Computed values

compound, system, functional, frequency of the lowest Γ-point optical mode (negative values denote imaginary frequencies) [1/cm]
BiSbSeTe2, "isolated sheet, uniaxial strain of +3.2% in the sheet plane, transverse to the shortest primitive vector, no Poisson relaxation", DFT-PBE, 36.67